When one H2O molecule in hydrogenated silicon-rich silicon nitride (SRN, a-SiN:H, H atomic fraction 13%) represented by Si52N56H16 (at rest in the lowest-energy site of one cell, centered 1.98 Å from the nearest atom of the pristine glass, shortest H–H contact 1.79 Å) is calculated with r²SCAN+rVV10 (remark: the glass is a bond-switching model; for the intact gas, which may also react with the glass), the net AIM charge on the molecule is -0.03 e, the bond length (maximum over the molecule's bonds) is 0.991 Å, the maximum host-atom displacement is 0.28 Å and the host strain energy is 0.21 eV.